DFT results

1. interstitial O near the a-HfO2/a-In3GaZn2O8 interface, depth 0.3 Å in a-In3GaZn2O8 from interface 2, q = 0: 1 Hf, 1 In and 1 O neighbours, q = -2: 2 Hf and 1 In neighbours: r²SCAN (remark: one site in one model; one charge is only metastable; the glass itself may hold the carrier; its depth differs with its charge; the same calculation in HSE06 missed its lab check) 0/-2 trap level above the valence band edge of amorphous In3GaZn2O8 1.20 eV
2. interstitial O near the a-Al2O3/a-In3GaZn2O8 interface, depth 2.3 Å in amorphous Al2O3 measured from interface 1, 2 O bonds in the +2 charge state, 1 Al + 1 In + 1 Zn bonds in the -2 charge state: TASK (remark: one site in one model; the glass itself may hold the carrier; the defect moves or rebonds away from this site; its depth differs with its charge; the same calculation in HSE06 missed its lab check) +1/0 trap level above the valence band edge of amorphous In3GaZn2O8 0.11 eV, 0/-2 trap level above the valence band edge of amorphous In3GaZn2O8 0.63 eV